DFT results

HSE06 predicts that MoPd2 [Immm] has a N(E) within ~0.2 eV of EF of 0.496 states/eV per atom and an avg. Fermi velocity vF of 5.991 10⁵ m/s.